Calculated properties

| Compound | Symmetry | Theory | Mean electronic relative permittivity | Long-wavelength refractive index (mean over directions) |
|---|---|---|---|---|
| Al4Si3GeP4 | Cm | DFT (r2SCAN) | 9.220 | 3.036 |
| ordered Ba0.5Sr0.5LaF5 | C2 | DFT (r2SCAN) | 2.458 | 1.568 |